DFT results

Compound	System	Theory	Remark	Shortest H-Rh distance (adsorbate H, surface Rh) [Å]	d_max(Si-H) within the adsorbate [Å]	d(Si–Si) in the adsorbate [Å]
Si2H6 adsorbed on Rh(111) precovered with 4.0 Cl per nm²	1.01 nm² cell	rev-vdW-DF2	it may split as it lands	1.80	1.55	2.36